Computed values

[optB88-vdW//rev-vdW-DF2] CH2CC(ads) → CHCC(ads) + H(ads) on the Mo(111) surface (remark: the same calculation in rev-vdW-DF2 missed its lab check): forward activation barrier from the adsorbed reactant = 0.78 eV
[r2SCAN+rVV10//rev-vdW-DF2] CCHCHCHCCHC(ads) → CCHCCHCHCC(ads) + H(ads) on the Ru(10-11) surface (remark: the same calculation in rev-vdW-DF2 missed its lab check): forward activation barrier from the adsorbed reactant = 0.88 eV
[rev-vdW-DF2] loss of one Cl atom from adsorbed RhCl2 to the Rh(211) surface, leaving RhCl* and Cl*, at a chlorine precoverage of 3.7 atoms per nm², A = 1.07 nm² (remark: this method missed its lab check on clean surfaces' barriers): forward activation barrier from the adsorbed reactant = 0.32 eV, reverse barrier referenced to the products adsorbed separately = 0.29 eV, ΔE_TS relative to the clean surface (gas-phase reference for both) = 0.70 eV
[rev-vdW-DF2] conversion of cyclo[CH(SiCl2)CHCHCHCH]* to cyclo[CH(SiCl)CHCHCHCH]* + Cl* over Si-terminated t-MoSi2(112) (t = tetragonal) (remark: this method missed its lab check; the surface itself rearranges): forward activation barrier from the adsorbed reactant = 0.82 eV